With RPBE ΔSCF on r2SCAN+rVV10 geometries, we obtain for a surface Ir atom (bonded to H and 9 Ir, and to Si of the adsorbate; 0.1 Å above the adsorbate-free surface's top heavy atom; one of 3 alike) beside reacted SiH3(NiPr2) (split into C6H14NSi (on Ir) and 3 × H (on Ir)) on clean (111) surface of iridium (coverage = 0.98/nm2) (remark: its lab check passed, but had no case like this; other products may be lower) a core-level Ir 4f7/2 binding energy (from the Fermi level, calibrated to one measured line) of 60.50 eV and a core-level Ir 4f7/2 binding-energy shift (relative to the substrate's own line) of -0.31 eV.